An O atom (bonded to 4 In; 3.58 Å from the defect) at interstitial H (charge -1; as a hydroxyl; nearest metals In at 2.7 Å, In at 2.9 Å, In at 2.9 Å, In at 3.0 Å and In at 3.2 Å) in amorphous form of In₂O₃ was studied in DFT-r2SCAN (remark: not checked against measurements; a learned potential made the glass; the structure isn't a minimum in HSE06; it may ionize in a larger cell; metals trap two of the electrons, and in HSE06 such forms are almost never as stable as charge +1; includes a lasting rearrangement of the glass; without the cell's charged background, about 0.2 eV higher per unit of positive charge; with the core hole its sign may differ), where its O 1s binding energy shift in the initial-state approximation, relative to the O mean in the pristine film equals -0.13 eV and its ΔEB(O 1s, initial state) with respect to the same site in the defect-free cell equals -0.02 eV.
An O atom (bonded to 1 In and 2 Ga; 3.45 Å from the defect) at interstitial H (charge +1; as a hydroxyl; nearest metals Zn at 2.6 Å, In at 2.6 Å, In at 2.7 Å, Ga at 3.4 Å and Ga at 3.4 Å) in amorphous InGaZnO₄ cooled from the melt at 270 K/ps was studied in DFT-r2SCAN (remark: not checked against measurements; a learned potential made the glass; without the cell's charged background, about 0.2 eV higher per unit of positive charge; with the core hole its sign may differ), where its O 1s binding energy shift in the initial-state approximation, relative to the O mean in the pristine film equals 0.43 eV and its ΔEB(O 1s, initial state) with respect to the same site in the defect-free cell equals 0.04 eV.
Within DFT-r2SCAN, an O atom (bonded to 3 Zn; 3.13 Å from the defect) at an O vacancy holding one H (charge -1; as H on metal; the missing O was bonded to 1 In, 1 Ga and 2 Zn; nearest metals Zn at 1.6 Å, In at 1.6 Å, Zn at 2.1 Å, Zn at 2.4 Å and Ga at 2.9 Å) in amorphous phase of In-Ga-Zn-O with 1:1:4 cation stoichiometry (remark: not checked against measurements; a learned potential made the glass; it may ionize in a larger cell; metals trap two of the electrons, and in HSE06 such forms are almost never as stable as charge +1; without the cell's charged background, about 0.2 eV higher per unit of positive charge; with the core hole its sign may differ) is found to have an O 1s binding energy shift in the initial-state approximation, relative to the O mean in the pristine film of -0.60 eV and a ΔEB(O 1s, initial state) with respect to the same site in the defect-free cell of -0.13 eV.
An O atom (bonded to 1 In and 2 Ga; 3.15 Å from the defect) at an O vacancy holding one H (charge -1; as H on metal; the missing O was bonded to 3 In and 1 Zn; nearest metals Ga at 1.6 Å, In at 1.7 Å, In at 2.4 Å, Zn at 3.0 Å and In at 3.6 Å) in amorphous phase of In-Ga-Zn-O with 2:1:1 cation stoichiometry was studied in DFT-r2SCAN (remark: not checked against measurements; a learned potential made the glass; metals trap two of the electrons, and in HSE06 such forms are almost never as stable as charge +1; without the cell's charged background, about 0.2 eV higher per unit of positive charge; with the core hole its sign may differ), where its O 1s binding energy shift in the initial-state approximation, relative to the O mean in the pristine film equals -0.19 eV and its ΔEB(O 1s, initial state) with respect to the same site in the defect-free cell equals -0.09 eV.
Within DFT-r2SCAN, an O atom (bonded to 1 Ga and 2 Zn; 3.58 Å from the defect) at interstitial H (charge -1; as a hydroxyl; nearest metals Ga at 2.5 Å, Zn at 2.5 Å, Ga at 2.6 Å, In at 3.0 Å and Zn at 3.4 Å) in amorphous phase of In-Ga-Zn-O with 1:3:2 cation stoichiometry (remark: not checked against measurements; a learned potential made the glass; metals trap two of the electrons, and in HSE06 such forms are almost never as stable as charge +1; without the cell's charged background, about 0.2 eV higher per unit of positive charge; with the core hole its sign may differ) is found to have an O 1s binding energy shift in the initial-state approximation, relative to the O mean in the pristine film of -0.45 eV and a ΔEB(O 1s, initial state) with respect to the same site in the defect-free cell of 0.02 eV.
Within DFT-r2SCAN, an O atom (of a hydroxyl; neighbours Zn at 2.01 Å (which has 4 O), Ga at 2.19 Å (5 O), In at 2.21 Å (6 O); H at 0.980 Å; 0.98 Å from the defect) at interstitial H (charge +1; as a hydroxyl; nearest metals Zn at 2.3 Å, In at 2.3 Å, Zn at 2.4 Å, Ga at 2.7 Å and Zn at 3.0 Å) in amorphous In-Ga-Zn oxide (In:Ga:Zn = 2:1:3) (remark: not checked against measurements; a learned potential made the glass; without the cell's charged background, about 0.2 eV higher per unit of positive charge; with the core hole its sign may differ) is found to have an O 1s binding energy shift in the initial-state approximation, relative to the O mean in the pristine film of 0.98 eV and a ΔEB(O 1s, initial state) with respect to the same site in the defect-free cell of 1.50 eV.
Within DFT-r2SCAN, an O atom (bonded to 4 Ga; 3.53 Å from the defect) at an O vacancy holding one H (charge -1; as H on metal; the missing O was bonded to 3 Ga; nearest metals Ga at 1.3 Å, Ga at 1.6 Å, Ga at 2.6 Å, Ga at 3.5 Å and Ga at 3.5 Å) in amorphous form of Ga₂O₃ (remark: not checked against measurements; a learned potential made the glass; metals trap two of the electrons, and in HSE06 such forms are almost never as stable as charge +1; without the cell's charged background, about 0.2 eV higher per unit of positive charge; with the core hole its sign may differ) is found to have an O 1s binding energy shift in the initial-state approximation, relative to the O mean in the pristine film of 0.58 eV and a ΔEB(O 1s, initial state) with respect to the same site in the defect-free cell of -0.02 eV.
An O atom (bonded to 2 Ga and 1 Zn; 3.43 Å from the defect) at an O vacancy holding two H (charge +2; as one H on metal and a hydroxyl; the missing O was bonded to 2 Ga and 2 Zn; nearest metals Ga at 1.8 Å, Zn at 2.6 Å, Zn at 2.9 Å, Ga at 3.0 Å and Zn at 3.1 Å) in amorphous ternary oxide containing gallium and zinc in a mole ratio of 1 to 1 was studied in DFT-r2SCAN (remark: not checked against measurements; a learned potential made the glass; without the cell's charged background, about 0.2 eV higher per unit of positive charge; with the core hole its sign may differ), where its O 1s binding energy shift in the initial-state approximation, relative to the O mean in the pristine film equals 0.77 eV and its ΔEB(O 1s, initial state) with respect to the same site in the defect-free cell equals 0.37 eV.